1. stannite-type CuZn2InSe4: r2SCAN+rVV10 volumetric mass density 5.57 g/cm^3, formation energy with respect to competing phases 5 meV/atom, atomization energy per atom 3.30 eV atom⁻¹
2. TlPr4Te3 (space group I4/mmm, no. 139): r2SCAN+rVV10 volumetric mass density 7.32 g/cm^3, formation energy with respect to competing phases -12 meV/atom, density of states at the Fermi energy 0.32 per eV per atom
3. Y4TiN4 (space group I4/m): DFT-r2SCAN calculated E_g 0.00 eV
4. Zr3ZnN (space group Cmcm, no. 63): DFT-r2SCAN relative spread of the superconducting gap over the Fermi surface (r2SCAN, with any SOC correction) 62 %, r2SCAN London penetration depth λ_L in the clean limit, including any SOC correction 74 nm, intrinsic coherence length ξ_0 (r²SCAN, SOC-corrected where applicable) 189 nm, λ⟨ω²⟩ (r2SCAN, with any SOC correction) 254 meV², logarithmic average phonon frequency ω_log in r2SCAN, including any spin-orbit correction 16.9 meV